According to PBEsol + Landauer transport, the MnP-type NiSi (101) twin boundary with P in place of Si (solute concentration per unit boundary area: 1.98 nm⁻²) (remark: the same calculation in r2SCAN missed its lab check on pure metals' clean boundaries; a lower structure may exist; may not be converged) has a solute contribution to the specific grain boundary resistance of -0.060 fΩ m², an AR of 1.54 fΩ m², an average electron reflection coefficient of 49.4 % and an area-normalised Landauer conductance, G/A of 0.3200 ×10¹⁵ S/m².